r2SCAN+rVV10 run on clean TiN (100) facet, inhibitor layer of pivalic acid (bound by tBuCOOH → C5H9O2* + ½ H2), 1.78 nm² slab cell, inhibitor loading 0.6 molecules/nm² (remark: its electronic state is in doubt) finished: average oxygen–titanium distance for the bonds that attach the adsorbate to the surface = 2.08 Å, average Bader charge on each molecule's largest adsorbed fragment = -0.75 e, change in the cell's dipole moment from the uninhibited surface (positive if its positive end points outward) = -0.08 e Å